First-principles data

Task: estimate the SCAN result for Ti₃InN (titanium indium nitride) (space group #221) (ε_[001] = +3%, uniaxial).
Answer: strain energy -3.868 meV/atom and σ_uniaxial (tensile > 0) -1.170 GPa

Task: estimate the DFT (r2SCAN) result for ZnTe (zinc telluride) (space group #181) (+2.4% (112̄0) biaxial strain).
Answer: strain energy 9.566 meV/atom and average of the two in-plane principal stresses (tension taken as positive) 2.407 GPa

Q: What does DFT-LDA give for Al₃As₂InP₂ (space group #115) (ε_[110] = +2%, uniaxial)?
A: The strain energy is 2.102 meV/atom and the σ_uniaxial (tensile > 0) is 1.555 GPa.

Q: What does DFT-LDA give for rhombohedral Sb₂Te₃ (ε_[11̄00] = +0.8%, uniaxial)?
A: The strain energy is 0.336 meV/atom and the σ_uniaxial (tensile > 0) is 0.435 GPa.

Q: What does DFT (PBEsol) give for antiperovskite Mg₃NSb (+1.6% (001) biaxial strain)?
A: The strain energy is 4.176 meV/atom and the average of the two in-plane principal stresses (tension taken as positive) is 2.514 GPa.

Task: estimate the PET-MAD-S 1.6+D3(BJ) (machine-learned potential) result for wurtzite BeO ((112̄0) in-plane biaxial strain of +1.5%, no out-of-plane cell relaxation).
Answer: strain energy 5.067 meV/atom and average of the two in-plane principal stresses (tension taken as positive) 7.825 GPa

Q: What does r²SCAN+D3(BJ) give for TeSe3O8 (space group Ama2) (-3% uniaxial strain along [010], other dimensions held)?
A: The strain energy is 1.782 meV/atom and the σ_uniaxial (tensile > 0) is -1.336 GPa.

Q: What does rigid-ion Morse (force field) give for ordered Ge₀.₅Si₀.₅O₂ (space group #65) (-1% (001) biaxial strain)?
A: The strain energy is 2.733 meV/atom and the average of the two in-plane principal stresses (tension taken as positive) is -5.053 GPa.